First-principles data

| formula | case | theory | remark | ω_harm [cm-1] |
|---|---|---|---|---|
| Q³ α-cristobalite SiO2(101) surface (4.9 SiOH nm⁻²) | band of the bend of OH bonded to Si (mixed with the Si-O stretch of OH bonded to Si; motion of the slab's own bonds; one mode per cell) at the reacting site before the step O-SiMe3* + SiH(NMe2)3 → O-SiH(NMe2)2* + SiMe3(NMe2) (earlier: SiMe3(NMe2) binds at O-H and loses NMe2 as HNMe2), 1.6 nm² supercell | DFT-PBEsol | such values missed their lab check in r2SCAN+rVV10 | 988 |